Compound	System	Method	Remark	Result
reaction Al(N(CH3)2)I2* → Al(N(CH3)2)I* + I* on Al-terminated D023-ZrAl3(110)	-	RPBE//rev-vdW-DF2	no saddle was found on the path; the top lies below the separated reactants or products	proposed-path barrier height above the adsorbed initial state -0.05 eV; energy of the highest point on the proposed path relative to the gas-phase reactant -1.56 eV
reaction MoO2(acac)2* → MoO2(acac)* + acac* on Mo(321)	acac: acetylacetonate	optB88-vdW//rev-vdW-DF2	the same calculation in rev-vdW-DF2 missed its lab check; the barrier may be far too high, as the path may not begin at the reactant's lowest pose; no saddle, as the path falls straight to the products	proposed-path barrier height above the adsorbed initial state 0.23 eV; energy of the highest point on the proposed path relative to the gas-phase reactant -6.75 eV
surface reaction cyclo[CH(SiI)CHCHCHCH]* -> cyclo[CH(Si)CHCHCHCH]* + I* on the (110) face of tetragonal MoSi2, Mo/Si-terminated	-	rev-vdW-DF2	this method missed its lab check; no saddle, as the path falls straight to the products	proposed-path barrier height above the adsorbed initial state 0.32 eV
H–I bond scission in adsorbed HI to give adatoms on fluorine-precovered Rh(111) (11.9 F atoms/nm²)	periodic surface cell of 1.01 square nanometres	rev-vdW-DF2	this method missed its lab check on clean surfaces' barriers; an adsorbed state may be short-lived; no saddle, as the path falls straight to the products	proposed-path barrier height above the adsorbed initial state 0.07 eV
dissociation of SiI2N(CH3)2* into SiIN(CH3)2* and I* on the Si-terminated HfSi(210) surface (lattice parameters b < c < a)	-	RPBE//rev-vdW-DF2	no saddle, as the path falls straight to the products	proposed-path barrier height above the adsorbed initial state 0.07 eV
splitting of surface-bound Si2H6 into surface-bound SiH3SiH2 and H on the Co/Si-terminated (100) face of CoSi already carrying 3.4 CO adsorbates per square nanometer	periodic surface cell of 1.17 square nanometres	RPBE//rev-vdW-DF2	it may split as it lands; no saddle was found on the path	proposed-path barrier height above the adsorbed initial state 0.03 eV
H2* → 2 H* over diene-covered Ru(10-15) at a dmbd density of 1.8 nm⁻²	1.69 nm² cell, dmbd: 2,3-dimethylbutadiene	r²SCAN+rVV10//rev-vdW-DF2	the same calculation in rev-vdW-DF2 missed its lab check on clean surfaces' barriers; an adsorbed state may be short-lived; it may split as it lands; no saddle was found on the path	proposed-path barrier height above the adsorbed initial state 0.00 eV
splitting of surface-bound AlH(CH3)2 into surface-bound Al(CH3)2 and H on the Al/Ir-terminated (110) face of IrAl already carrying 2.9 PF3 adsorbates per square nanometer	periodic surface cell of 1.02 square nanometres	RPBE//rev-vdW-DF2	a bond is so stretched that an adsorbate may be little more than its pieces; no saddle, as the path falls straight to the products	proposed-path barrier height above the adsorbed initial state 0.29 eV; peak energy of the proposed pathway relative to the adsorbed products at infinite separation 0.52 eV
Al(CH3)2Cl* → Al(CH3)2* + Cl* on a CoAl(110) slab (Al/Co-terminated) with a preadsorbed Cl coverage of 6.6 nm⁻²	periodic surface cell of 0.91 square nanometres	r²SCAN+rVV10//rev-vdW-DF2	the same calculation in rev-vdW-DF2 missed its lab check on clean surfaces' barriers; the energy of spin polarization is rev-vdW-DF2's; an adsorbed state may be short-lived; the program warned about an electronic state; the layer rearranges into a higher form than its reference, and a lower one may exist; no saddle, and the path may rise further; the slab's lower magnetic state isn't used	proposed-path barrier height above the adsorbed initial state 0.58 eV
the reaction AlH3(N(CH3)3)* → AlH2(N(CH3)3)* + H* on Al-terminated Al3Ta(110) precovered with 17.9 Ta per nm²	1.4 nm² cell	optB88-vdW//rev-vdW-DF2	the same calculation in rev-vdW-DF2 missed its lab check on clean surfaces' barriers; a bond is so stretched that an adsorbate may be little more than its pieces; an adsorbed state may be short-lived; it may split as it lands; no saddle, as the path falls straight to the products	proposed-path barrier height above the adsorbed initial state 0.13 eV
*Al(CH2CHCH2)(CH3)2 → *Al(CH3)2 + *CH2CHCH2 on the Al-terminated (100) facet of NiAl	-	rev-vdW-DF2	this method missed its lab check; no saddle was found on the path; further bonds break past the saddle	proposed-path barrier height above the adsorbed initial state 0.15 eV; energy of the highest point on the proposed path relative to the gas-phase reactant -2.51 eV
reaction Al(iPr-amd)(C2H5)* → Al(iPr-amd)* + C2H5* on Al-terminated Ni2Al3(10-11)	iPr-amd: N,N'-diisopropylacetamidinate	optB88-vdW//rev-vdW-DF2	the same calculation in rev-vdW-DF2 missed its lab check; the barrier may be far too high, as the top wasn't joined to the reactant; no saddle, as the path falls straight to the products	proposed-path barrier height above the adsorbed initial state 1.02 eV
reaction Cu(iPr-amd)* → Cu* + iPr-amd* on Al-terminated θ-CuAl2(001) precovered with 0.5 iPr-amd per nm²	1.83 nm² cell, iPr-amd: N,N'-diisopropylacetamidinate	r²SCAN+rVV10//rev-vdW-DF2	the same calculation in rev-vdW-DF2 missed its lab check on clean surfaces' barriers; the surface itself rearranges; the barrier may be far too high, as the top wasn't joined to the reactant; no saddle, as the path falls straight to the products	proposed-path barrier height above the adsorbed initial state 0.39 eV; energy of the highest point on the proposed path relative to the gas-phase reactant -4.21 eV
surface reaction Al(CH3)2Cl(ads) → Al(CH3)2(ads) + Cl(ads) on Al/Sc-terminated Al3Sc(111) with 10.3 Sc adatoms per nm²	periodic surface cell of 1.16 square nanometres	rev-vdW-DF2	this method missed its lab check on clean surfaces' barriers; the surface itself rearranges; the program warned about an electronic state; an adsorbed state may be short-lived; it may split as it lands; no saddle was found on the path	proposed-path barrier height above the adsorbed initial state 0.17 eV
reaction TiCpCl3* → TiCpCl2* + Cl* on Si-terminated C54-TiSi2(111) precovered with 8.8 Cl per nm²	periodic surface cell of 1.36 square nanometres	rev-vdW-DF2	this method missed its lab check on clean surfaces' barriers; the surface itself rearranges; the layer rearranges into a lower form than its reference; the layer has a lower arrangement that the search missed; counts from the reactant's rearranged layer; the top may be too high, as its layer is in a higher form than the reactant's; the search may have missed a lower arrangement of the layer; may include a further rebuilding of the surface; no saddle, and the path may rise further	proposed-path barrier height above the adsorbed initial state 1.98 eV
the reaction SiH2CH3* → SiHCH3* + H* on Pt(111)	-	optB88-vdW//rev-vdW-DF2	the same calculation in rev-vdW-DF2 missed its lab check; no saddle was found on the path; a reactant or product has no intact minimum; further bonds break past the saddle; the top lies below the separated reactants or products	proposed-path barrier height above the adsorbed initial state -0.01 eV